Simulation summary

We ran HSE06 on CaMg3Ti4O12 in Pm and found that its V/N is 10 A^3/atom.

When the (0 1 0) surface of Sn3GeSi2 in Cm (H-terminated 4.2 Å slab) is calculated with PBEsol, the calculated minimum direct energy gap is 1.804 eV.

When the (1 0 0) surface of Mg3Rh2Zn4 in C2/m (film thickness 4.2 Å) is calculated with PBEsol, the γ_surf is 1.6 J/m^2.

We ran HSE06 on Y-site Ti (Ti(Y)) (site 1 of 3) in Y6NiI10 in P-1 (substituted fraction x = 1/12) and found that its calculated largest eigenvalue gap in the neighborhood of the Fermi level is 0.982 eV, its calculated E_gap (HOMO-LUMO) is 0.982 eV, its total spin moment per cell is 1 Bohr magnetons and its largest local spin magnetic moment μ_spin is 1.204 Bohr magnetons.

When Pt-site Co (Co(Pt)) (site 3 of 4) in Pt9AlSn2 in P4/mmm (substituted fraction x = 1/36) is calculated with PBEsol, the density of states within about 0.4 eV of the Fermi energy is 0.445 states/eV per atom, the degree of spin polarisation around EF is -10.45 %, the total spin moment per cell is 1.674 Bohr magnetons and the largest local spin magnetic moment μ_spin is 1.248 Bohr magnetons.

We ran HSE06 on K2PbW2O8 in R-3m and found that its calculated band-gap energy is 5.1 eV.

We ran PBEsol on VWMoRu in F-43m and found that its density of states within about 0.2 eV of the Fermi energy is 0.943 states/eV per atom, its average electron speed at the Fermi level is 3.497 10⁵ m/s, its isotropic shear modulus μ (Hill approximation) is 118.8 GPa, its E_Hill is 313.2 GPa, its c11 is 453.0 GPa and its c12 is 203.5 GPa.

We ran r2SCAN+D3(BJ)-ATM on O-site N (N(O)) (site 2 of 4) in CaTiGe2O7 in C2 (substituted fraction x = 1/21) (remark: doubtful: it includes the strain energy of another functional's geometry) and found that its substitution energy is 4.7 eV.

We ran r²SCAN on the (1 0 0) surface of SrBe2N2 in I4/mcm (film thickness 11.2 Å) and found that its calculated band-gap energy is 2.2 eV.

When Ag4PdSn in C2 is calculated with r²SCAN, the V/N is 18 A^3/atom.

We ran LDA on Si-site Fe (Fe(Si)) in TaSi2 in P3112 (substituted fraction x = 1/18) and found that its density of states within about 0.4 eV of the Fermi energy is 0.359 states/eV per atom, its degree of spin polarisation around EF is -13.78 %, its total spin moment per cell is 2.648 Bohr magnetons and its largest local spin magnetic moment μ_spin is 2.324 Bohr magnetons.

When a neutral Cu vacancy (V(Cu)) in Cu3AsS4 in P-43m (32-atom simulation cell, with respect to the elemental phases) is calculated with BEEF-vdW (remark: doubtful: it includes the strain energy of another functional's geometry), the defect formation energy is 0.4 eV.